Formula	Space group	Theory	Remark	Result
ScGaO₃ (scandium gallium oxide)	C2/m	DFT (r2SCAN)	no self-trapped carrier was found	electron self-trapping energy 0.00 eV
SrBi₂O₆ (strontium bismuth oxide)	P3̄1m	DFT (r2SCAN)	no self-trapped carrier was found	electron self-trapping energy 0.00 eV
Al₅Sb₃Te₃	Pmm2	DFT (r2SCAN)	no self-trapped carrier was found	electron self-trapping energy 0.00 eV; self-trapping energy EST of an electron polaron on a metal or metalloid atom 0.00 eV